[HSE] CaBe2N2 (I4/mcm): formation energy = -1.15 eV/atom
[r²SCAN] BaO (P42/mnm): formation energy = -2.71 eV/atom [measured: BaO (Fm-3m): formation enthalpy -553.5 kJ/mol]
[PET-OMAD-S (machine-learned potential)] Zr2WSi2 (P4/mbm): formation energy = -0.80 eV/atom
[MACE-MPA-0 (machine-learned potential)] V3Cr5 (Im-3m): formation energy = -0.05 eV/atom
[BLYP] SnSi8C (Cm) (remark: doubtful: it includes the strain energy of another functional's geometry): formation energy = 0.23 eV/atom
[MS0] BaYAgSSe2 (Cmcm) (remark: doubtful: it includes the strain energy of another functional's geometry): formation energy = -1.75 eV/atom
[SCAN+rVV10] In2Al4P3Sb3 (P3m1): formation energy = -0.30 eV/atom
[HSE] BaTaRhO6 (P312): formation energy = -2.06 eV/atom
[HSE] Rh2O3(II)-type Fe2O3 (Pbcn) (remark: doubtful: it includes the strain energy of another functional's geometry): formation energy = -1.61 eV/atom [measured: Fe2O3 (haematite, R-3c): formation enthalpy -824.2 kJ/mol (298.15 K)]
[rev-vdW-DF2] NaTaOCl4 (C2/m): formation energy = -1.95 eV/atom
[GGA-PBEsol] GaAl4BP6 (Cm): formation energy = -0.41 eV/atom
[WC] BaCaZn (P4/mmm) (remark: doubtful: it includes the strain energy of another functional's geometry): formation energy = -0.11 eV/atom